Computed values

- Li2NbCl6 (Pnnm): hybrid DFT (HSE06) highest Nb on-site moment magnitude within atom-centered spheres 0.65 μ_B